Computed values

Compound  Space group  Method  Result
K<sub>2</sub>PbZnO<sub>4</sub>  #13  r²SCAN  formation energy per atom -1.42 eV/atom
K<sub>2</sub>Ba<sub>5</sub>Mg<sub>4</sub>Mn<sub>8</sub>As<sub>12</sub>  #139  r2SCAN+rVV10  shear modulus G 27 GPa; Young's modulus 68 GPa
Al32SbN31  P-43m  r²SCAN  bulk modulus 198 GPa
VMo<sub>2</sub>N<sub>5</sub>(043) surface  #63  r2SCAN+rVV10  electron work function 5.41 eV
HgIn<sub>2</sub>SnP<sub>4</sub>  #111  a learned potential, on slabs that it relaxed and DFT didn't  average surface energy of the equilibrium crystal shape from slabs relaxed with a machine-learned potential rather than DFT 0.86 J/m²; fractional contribution of the dominant facet family to the Wulff surface area, using MLFF-relaxed rather than DFT-relaxed slabs 19 %; flatness of the equilibrium crystal shape from slabs relaxed with a machine-learning potential rather than DFT 1; Wulff shape elongation (MLIP-relaxed slabs, no DFT relaxation) 1.1; Wulff shape sphericity (MLIP-relaxed slabs, no DFT relaxation) 0.97
Ag15Be8AuGe8O32  I-4  HSE  theoretical E<sub>gap</sub> 1.68 eV
Na<sub>4</sub>Mg<sub>2</sub>Al<sub>20</sub>O<sub>33</sub>F<sub>2</sub>  #166  r²SCAN  formation energy per atom -3.19 eV/atom
LuMgAlSiO6  Pc  r²SCAN  formation energy per atom -3.23 eV/atom